crystal; space group; theory; result
RbLi2Cd2F7; I4/mmm; HSE; "calculated direct band gap 7.02 eV; calculated band gap including spin-orbit coupling 5.43 eV"
Y₂InC; P6₃/mmc; r²SCAN; mean ε2 over 800–2500 nm (interband only, no Drude term) 19
CsTlTe₂Se₄; I-42m; HSE; calculated band gap including spin-orbit coupling 0.00 eV
HfNbMo; Imma; r²SCAN; "σ_abs/V for a small spherical nanoparticle in water at λ = 400–700 nm 9.7 μm²/μm³; σ_abs/V for a small spherical nanoparticle in water at λ = 700–1350 nm 3.7 μm²/μm³"
BaCu5AgP2; P4/mmm; r²SCAN; "CIE 1976 lightness 73; CIELAB a* (+ red, − green) -3; CIELAB b* 9; CIELAB chroma C* 10"
Pt₂AuAl; P4/mmm; r²SCAN; "average Bader charge of Pt -1.12 e; average Bader charge of Au -0.02 e; average Bader charge of Al 2.27 e"
CaEuI4; P2/m; r²SCAN+rVV10; "Eu 5d orbital occupancy per atom 1.3; Eu 4f orbital occupancy per atom 7.0; occupied Eu 4f band center relative to the valence band maximum -0.09 eV; I 5p orbital occupancy per atom 5.5; occupied I 5p band center relative to the valence band maximum -3.81 eV"
La₂Pd₃AuSi₄; P-4m2; r²SCAN; "5d-projected local density of states at the Fermi level per eV per lanthanum atom 0.62; 4f-projected local density of states at the Fermi level per eV per lanthanum atom 0.086; 4d-projected local density of states at the Fermi level per eV per palladium atom 0.20; 5d-projected local density of states at the Fermi level per eV per gold atom 0.13; 3p-projected local density of states at the Fermi level per eV per silicon atom 0.36"
Ba₂MgPt₃Sb₄; P-4m2; r²SCAN+rVV10; calculated E_g 0.00 eV
HgO₂; C2/m; r²SCAN+rVV10 shifted to the HSE06 gap; "calculated absorption onset relative to the band gap 0.92 eV; direct absorption edge (α = 10 μm⁻¹) 3.20 eV; absorption coefficient at 589 nm from direct transitions 0.00 per μm; maximum theoretical PV efficiency for a 0.5-micrometer-thick absorber (direct absorption only) 4.4 %"
La₂SnBr₈; C2/m; r²SCAN+rVV10; "average Bader volume per La atom 21.4 Å3; average Bader volume per Sn atom 23.5 Å3; average Bader volume per Br atom 36.0 Å3"
Ba8Au2Ga; Cm; r²SCAN; heat of formation -0.33 eV per atom
Cu3(PO4)2; P21/c; HSE; calculated E_g 3.86 eV
Sc₈Cu₂In; C2/m; r²SCAN; "plasma energy 1.46 eV; root mean square (RMS) electron velocity on the Fermi surface 1.74 ×10⁵ m/s; product of electrical resistivity ρ and carrier mean free path λ 42.9 ×10⁻¹⁶ Ω m²; min. plasma freq. 1.29 eV; maximum plasma frequency 1.57 eV; resistivity × MFP along the best axis 38.5 ×10⁻¹⁶ Ω m²"
K₆PdF₁₂; R-3; r²SCAN; "nearest-neighbour bond length d(Pd–F) 1.92 angstrom; nearest-neighbour spacing d(F–F) 2.35 angstrom; nearest-neighbour bond length d(K–F) 2.56 angstrom"
Ni2CoTe4; Imma; r²SCAN; calculated E_g 0.00 eV